optB88-vdW predicts that a Ta_{Sn} center (site 1 of 2) in triclinic ZrSnS4 (zirconium tin sulfide) (P1) (on 1 of 4 sublattice sites) (remark: doubtful: it includes the strain energy of another functional's geometry) has an energy of substitution of -3.00 eV.
DFT-LDA predicts that rhombohedral Hf4Te3SH4Br4 (R3m) (remark: doubtful: it includes the strain energy of another functional's geometry) has a HfSHBr–HfTeHBr mixing energy (R3m endmembers as reference) of 2.066 meV per atom.
GGA-PBEsol gives ZrTiTa2N4 (Pmm2) (under -1% of biaxial strain in the (001) plane (on the ordered crystal's own axes)) an a of 2.962 angstrom, a b lattice parameter of 5.356 angstrom and a cell length c of 5.236 angstrom.
PET-MAD-S 1.6 (machine-learned potential) gives a Cd_{Zn} center in monoclinic ordered Mg0.6Zn0.4 (C2/m) (on 1 of 12 sublattice sites) an energy of substitution of 0.14 eV.